Computed values

[HSE06] CuZn₃S₄ (P-43m, no. 215): calculated band gap E_g = 0.00 eV
[HSE06] Ga₄InP₄As (Cm, no. 8), (010) face, 5.9 Å slab: calculated band gap E_g = 1.06 eV
[HSE06] Bi₃Ca₃As₂PS₃ (Cm, no. 8): calculated band gap E_g = 1.47 eV
[AM05] MgCdSTe (R3m), (11-20) surface, 6.5 Å film: calculated band gap E_g = 2.06 eV
[HSE06] In2Al3P2As3 (C2), (100) surface, 4.5 Å film: calculated band gap E_g = 0.53 eV
[HSE06] VTa₂Na₉Te₁₂ (P3m1, no. 156): calculated band gap E_g = 1.18 eV
[PBEsol] pyrite PdN₂, (110) face, 3.4 Å slab: calculated band gap E_g = 0.00 eV
[PBEsol] Co₄WV₃Ge₄ (Pm, no. 6): calculated band gap E_g = 0.00 eV
[HSE06] GaIn₂Mg₃ (Cmmm, no. 65), (010) face, 20.4 Å slab: calculated band gap E_g = 0.00 eV
[HSE06] LaSb₂ (P2₁/c, no. 14), (010) face, 14.5 Å slab: calculated band gap E_g = 0.00 eV; vs measured: bulk LaSb2 (Cmce): band gap = 0 eV (a metal, no gap)
[HSE12] AgSbS₂ (P2/c, no. 13): calculated band gap E_g = 1.49 eV; vs measured: AgSbS2 (phase not stated): band gap = 1.73 eV
[HSEsol] Co2ZnSi, (110) film, about 11 Å thick (on the ordered crystal's own axes), with Ni for the outermost Co: calculated band gap E_g = 0.00 eV
[PBEsol+DMFT] FeCa₄O₅ (I4/m, no. 87), (100) face, 11.0 Å slab: calculated band gap E_g = 2.39 eV
[HSE06] Ti4WCo3 (P4/mmm), (110) surface, 4.3 Å film: calculated band gap E_g = 0.00 eV
[r2SCAN] Ni₅Sc₄Ca (P4/mmm, no. 123), (101) face, 12.4 Å slab: calculated band gap E_g = 0.00 eV
[HSE06] MoTi₃N₂ (C2/m, no. 12), (100) face, 12.7 Å slab: calculated band gap E_g = 0.00 eV
[r2SCAN] InCdPSe (R3m, no. 160), (11-20) face, 6.3 Å slab: calculated band gap E_g = 1.56 eV
[HISS] BSe (Fmm2, no. 42): calculated band gap E_g = 3.28 eV
[GAM] Ti2TaMoAl8 (Pm): calculated band gap E_g = 0.00 eV
[LDA] MnHf₆AsP (P-6, no. 174): calculated band gap E_g = 0.00 eV
[PBEsol] CaMg2PBi (P3m1), (11-20) surface, 6.7 Å film: calculated band gap E_g = 0.67 eV
[HSE06] AuScBa (P4/nmm, no. 129), (100) face, 12.0 Å slab: calculated band gap E_g = 0.00 eV
[PBEsol] CoBaSi (P4/nmm, no. 129), (100) face, 3.9 Å slab: calculated band gap E_g = 0.00 eV
[vdW-DF3-opt2] NiCo₃Ti₂Si₄ (C222, no. 21): calculated band gap E_g = 0.00 eV
[r2SCAN] Zn₂Au₂Sr (P4/nmm, no. 129): calculated band gap E_g = 0.00 eV
[PBEsol] Al₃GaLa (I4mm, no. 107), (100) face, 6.4 Å slab: calculated band gap E_g = 0.00 eV
[r2SCAN+SOC] PdRhLaSi₂ (I-4m2, no. 119), (100) face, 4.1 Å slab: calculated band gap E_g = 0.00 eV
[HISS] MoZrHfSi₂ (Cmmm, no. 65): calculated band gap E_g = 0.00 eV
[HISS] AlGaNAs (Pmn2₁, no. 31) (remark: doubtful): calculated band gap E_g = 0.26 eV
[LDA] Ga₄Cu (P3₁21, no. 152): calculated band gap E_g = 0.00 eV
[optB88-vdW] Mg3BN3 (P4/mmm), (110) surface, 10.9 Å film: calculated band gap E_g = 0.42 eV
[HSE12s] VTi₄Ge₃ (I4/mcm, no. 140): calculated band gap E_g = 0.00 eV